{"formula": "Y2IrSb", "sg": "Amm2", "xc": "r2SCAN", "mean Bader basin volume (Y) [Å³]": 16.0, "mean Bader basin volume (Ir) [Å³]": 32.4, "mean Bader basin volume (Sb) [Å³]": 32.6}
{"formula": "CaAuBi2", "sg": "P4/nmm", "xc": "r2SCAN+rVV10", "mean Bader basin volume (Ca) [Å³]": 14.3, "mean Bader basin volume (Au) [Å³]": 25.1, "mean Bader basin volume (Bi) [Å³]": 33.0}
{"formula": "La5Al9", "sg": "R-3m", "xc": "r2SCAN", "mean Bader basin volume (La) [Å³]": 24.7, "mean Bader basin volume (Al) [Å³]": 23.0}
{"formula": "RhPd14Sb", "sg": "Amm2", "xc": "r2SCAN", "mean Bader basin volume (Rh) [Å³]": 15.1, "mean Bader basin volume (Pd) [Å³]": 15.1, "mean Bader basin volume (Sb) [Å³]": 15.9}
{"formula": "La3YAl4", "sg": "P4/mmm", "xc": "r2SCAN", "mean Bader basin volume (La) [Å³]": 25.4, "mean Bader basin volume (Y) [Å³]": 17.8, "mean Bader basin volume (Al) [Å³]": 29.7}
{"formula": "Mg2Ir5InSi2", "sg": "P4/mbm", "xc": "r2SCAN", "mean Bader basin volume (Mg) [Å³]": 5.6, "mean Bader basin volume (Ir) [Å³]": 22.6, "mean Bader basin volume (In) [Å³]": 14.5, "mean Bader basin volume (Si) [Å³]": 8.1}
{"formula": "CaCuAu4Ga2", "sg": "R-3m", "xc": "r2SCAN", "mean Bader basin volume (Ca) [Å³]": 14.0, "mean Bader basin volume (Cu) [Å³]": 10.8, "mean Bader basin volume (Au) [Å³]": 23.4, "mean Bader basin volume (Ga) [Å³]": 15.0}
{"formula": "Pd2PtZn5", "sg": "I4/mmm", "xc": "r2SCAN", "mean Bader basin volume (Pd) [Å³]": 16.3, "mean Bader basin volume (Pt) [Å³]": 20.9, "mean Bader basin volume (Zn) [Å³]": 11.8}
{"formula": "K2CaZn2O4", "sg": "C2/m", "xc": "r2SCAN", "mean Bader basin volume (K) [Å³]": 19.6, "mean Bader basin volume (Ca) [Å³]": 11.5, "mean Bader basin volume (Zn) [Å³]": 10.7, "mean Bader basin volume (O) [Å³]": 16.5}
{"formula": "CaPd7Ge2", "sg": "I4/mmm", "xc": "r2SCAN", "mean Bader basin volume (Ca) [Å³]": 11.5, "mean Bader basin volume (Pd) [Å³]": 18.5, "mean Bader basin volume (Ge) [Å³]": 12.8}
{"formula": "K2NaAcBr6", "sg": "P21/c", "xc": "r2SCAN+rVV10", "mean Bader basin volume (K) [Å³]": 22.4, "mean Bader basin volume (Na) [Å³]": 9.6, "mean Bader basin volume (Ac) [Å³]": 25.2, "mean Bader basin volume (Br) [Å³]": 44.4}
{"formula": "CePtGe2", "sg": "Immm", "xc": "r2SCAN", "mean Bader basin volume (Ce) [Å³]": 20.5, "mean Bader basin volume (Pt) [Å³]": 22.8, "mean Bader basin volume (Ge) [Å³]": 19.0}